DFT results

## OH adsorbed on hydroxylated monoclinic ZrO2(-111), with 2.3 terminal OH, 2.3 bridging OH and 2.3 H2O per nm², coverage 0.75 per nm², intact
r2SCAN+rVV10 results
d_min(O_ads-Zr_surf): 2.08 Å
d_min(H···O) for O-H···O hydrogen bonds donated by the surface: 1.67 Å
largest adsorption-induced change in O-H bond length: -0.010 Å